formula  case  functional  remark  E_c,int from the path's maximum slope, forward direction [MV/cm]  intrinsic switching field from the maximum slope of the energy path, backward [MV/cm]
Sc-substituted polar orthorhombic HfO2 with Sc on 6.25% of cation sites and 1.56% of the O sites vacant to compensate it  (111) film at +2% biaxial strain, one quasi-random Hf30Sc2O63 cell, uniform polarization reversal with oxygen crossing the cation planes, through Pbcm  r²SCAN  the same calculation in r2SCAN+rVV10 missed its lab check; real films switch at far lower fields  19.7  19.5